compound  symmetry  system  method  remark  result
CuAu-I ordered As₂GaIn  P4̄m2  Ru on the Ga site, total magnetic moment 0 μB for q = +1 and 1 μB for q = 0  DFT-HSE06  -  (0/+1) charge transition level above the VBM 0.46 eV; (0/+1) charge transition level below the CBM 0.17 eV
Co interstitial in a-AlN  -  mean of per-cell minimum-energy sites  DD-PBE0 on r²SCAN geometries  not checked against measurements; a learned potential made the glass; charge or spin leaves the guest in some cells  (+2/+3) charge transition level above the VBM 0.46 eV
cubic S₃SeZn₄  P4̄3m  Fe interstitial defect, ordered phase of the alloy  DFT-HSE06  a lower state may be missing; less sure for a partly filled d or f shell; the host's gap may be too narrow; this method missed its lab check  (+1/+2) charge transition level above the VBM 1.33 eV; (+1/+2) charge transition level below the CBM 1.70 eV; (0/+1) charge transition level above the VBM 2.94 eV; (0/+1) charge transition level below the CBM 0.09 eV
As adsorbed on free-standing single-layer 2H-WSe₂  -  -  r²SCAN+rVV10  the same atoms are lower as another defect; such values missed their lab check  (0/+1) charge transition level above the VBM 0.12 eV; (0/+1) charge transition level below the CBM 1.58 eV; position of the +1/0 defect transition level relative to E_vac -5.22 eV; (-1/0) charge transition level above the VBM 1.58 eV; (-1/0) charge transition level below the CBM 0.12 eV; position of the 0/-1 defect transition level relative to E_vac -3.76 eV
beta-trisilicon tetranitride  P6₃/m  Ta interstitial defect, net spin moment: 1 μB for charge 0, 0 μB for charge -1, metastable defect configuration for charge -1  DFT-r2SCAN  one charge is never the lowest (negative U); this method missed its lab check  (-1/0) charge transition level above the VBM 4.51 eV; (-1/0) charge transition level below the CBM 0.48 eV
gallium(III) nitride  -  P on the N site next to a F interstitial defect, total magnetic moment 0 μB for q = +1 and 1 μB for q = 0  DD-r²SCAN  one charge is never the lowest (negative U)  (0/+1) charge transition level above the VBM 1.90 eV; (0/+1) charge transition level below the CBM 1.79 eV
orthorhombic hafnium dioxide  Pca2₁  In on the Hf site, total magnetic moment 1 μB for q = -2 and 0 μB for q = -3  DFT-HSE06  one charge is never the lowest (negative U); the same atoms are lower as another defect  (-3/-2) charge transition level above the VBM 5.27 eV; (-3/-2) charge transition level below the CBM 0.82 eV
AlSb  F-43m  Ir on Al's site  DD-RSH-CAM  spin-orbit coupling matters here, and is left out; less sure for a partly filled d or f shell  (0/+1) charge transition level above the VBM 0.48 eV; (0/+1) charge transition level below the CBM 1.31 eV; (-1/0) charge transition level above the VBM 0.95 eV; (-1/0) charge transition level below the CBM 0.85 eV; (-2/-1) charge transition level above the VBM 1.34 eV; (-2/-1) charge transition level below the CBM 0.46 eV
added Nb atom in a-SiN:H (H content 20 at.%)  -  mean of per-cell minimum-energy sites  DFT-r2SCAN  not checked against measurements; the glass is a bond-switching model; the guest binds to a flaw of the glass in some cells  (+2/+3) charge transition level above the VBM 0.60 eV
hafnon (hafnium orthosilicate)  -  Al on the Si site next to a H interstitial defect, most favourable atomic arrangement for each defect charge  HSEsol  not checked against measurements  (0/+1) charge transition level above the VBM 0.21 eV; linear pressure coefficient of ε(+1/0) − E_VBM -2 meV/GPa; shift per unit pressure of the (+1/0) trap depth measured from the conduction band edge, EC − ET 25 meV/GPa
zinc blende ZnS  F4̄3m  Sn on the S site  DD-RSH-CAM  -  (-1/0) charge transition level above the VBM 2.81 eV; (-1/0) charge transition level below the CBM 1.28 eV; (-2/-1) charge transition level above the VBM 3.57 eV; (-2/-1) charge transition level below the CBM 0.53 eV
2H-molybdenum(IV) telluride  -  Ni interstitial defect  DD-RSH-CAM  a lower state may be missing; less sure for a partly filled d or f shell; this method missed its lab check  (+1/+2) charge transition level above the VBM 0.59 eV; (+1/+2) charge transition level below the CBM 0.55 eV
cubic strontium titanium oxide  -  Na on the Ti site  DD-RSH-CAM  -  (-3/+1) charge transition level above the VBM 1.45 eV; (-3/+1) charge transition level below the CBM 2.81 eV
hafnium zirconate  P1̄  Al interstitial defect, ordered phase of the alloy  DD-RSH-CAM  a lower state may be missing; a charge may not be stable; this method missed its lab check  (0/+1) charge transition level above the VBM 5.85 eV; (0/+1) charge transition level below the CBM 0.67 eV; (-1/0) charge transition level above the VBM 5.96 eV; (-1/0) charge transition level below the CBM 0.57 eV
zinc(II) oxide  -  As on the O site, total magnetic moment 2 μB for q = +1 and 1 μB for q = 0  HISS  this method missed its lab check  (0/+1) charge transition level above the VBM 1.82 eV; (0/+1) charge transition level below the CBM 1.64 eV
CO-for-S substitution in a free-standing octahedral (1T) HfS₂ monolayer  -  -  DFT-HSE06  the same atoms are lower as another defect; one charge is never the lowest in HSE06 (negative U); such values missed their lab check  (0/+1) charge transition level above the VBM 0.96 eV; (0/+1) charge transition level below the CBM 1.22 eV; position of the +1/0 defect transition level relative to E_vac -6.10 eV
rhombohedral molybdenum(IV) sulfide  -  Na on the Mo site  DFT-HSE06  -  (-1/0) charge transition level above the VBM 0.07 eV
monoclinic Al₇GaN₈  Cm  Bi on the Al site, chemically ordered alloy, 4b site, 4 N neighbors, mean bond length 1.89 Å  G0W0 from r²SCAN + r²SCAN relaxation energies  spin-orbit coupling matters here, and is left out; the host's gap may be too narrow; not converged with the cell's size; not checked against measurements  (+1/+2) charge transition level above the VBM 2.02 eV; (0/+1) charge transition level above the VBM 2.77 eV; (-1/0) charge transition level above the VBM 5.10 eV
rutile germanium oxide  -  Hg on the Ge site, total magnetic moment 2 μB for q = 0 and 1 μB for q = -1  DFT-HSE06  -  (-1/0) charge transition level above the VBM 1.67 eV; (-1/0) charge transition level below the CBM 2.11 eV
cubic MgSe₈Zn₇  F4̄3m  B on the Se site, site 16e of an ordered alloy, 4 Zn neighbours, ⟨d⟩ = 2.47 Å  DFT-HSE06  the host's gap may be too narrow  (+1/+3) charge transition level above the VBM 0.94 eV; (+1/+3) charge transition level below the CBM 1.56 eV; (-2/-1) charge transition level above the VBM 1.97 eV; (-2/-1) charge transition level below the CBM 0.52 eV
monoclinic indium gallium zinc oxide  P2/m  Al on the Zn site next to a Zn vacancy, cation-ordered cell, M = 1 μB at charge 0, M = 0 μB at charge -1  HISS  one charge is never the lowest (negative U); this method missed its lab check  (-1/0) charge transition level above the VBM 1.40 eV; (-1/0) charge transition level below the CBM 2.64 eV
GaAlSb2  P-4m2  As on Ga's site, an ordered alloy  G0W0 from r²SCAN + r²SCAN+rVV10 relaxation energies  a charge may not be stable; spin-orbit coupling matters here, and is left out; not converged with the cell's size; not checked against measurements  (+1/+2) charge transition level above the VBM 0.17 eV
cadmium(II) telluride  -  Zr on the Cd site, total magnetic moment 0 μB for q = +2 and 1 μB for q = +1  DFT-r2SCAN  this method missed its lab check  (+1/+2) charge transition level above the VBM 0.72 eV; (+1/+2) charge transition level below the CBM 0.45 eV
α-aluminium oxide  R3̄c  S on the O site  G0W0 from r²SCAN + r²SCAN relaxation energies  an unsure finite-size correction; the host's gap may be too narrow; not converged with the cell's size; not checked against measurements  (+4/+5) charge transition level above the VBM 1.60 eV; (0/+4) charge transition level above the VBM 2.53 eV